Computed values

With r2SCAN, we obtain for a Ga atom (bonded to 5 O; 2.60 Å from the defect) at interstitial H (charge +1; as a hydroxyl; nearest metals Ga at 2.3 Å, Zn at 2.5 Å, Zn at 2.6 Å, Ga at 2.6 Å and Zn at 2.8 Å) in melt-quenched amorphous InGaZnO$_4$ (quench rate 270 K/ps) (remark: such values missed their lab check; a learned potential made the glass; includes a lasting rearrangement of the glass) a quadrupole coupling C_Q of ⁷¹Ga of 13.2 MHz and a field-gradient asymmetry η of 0.44.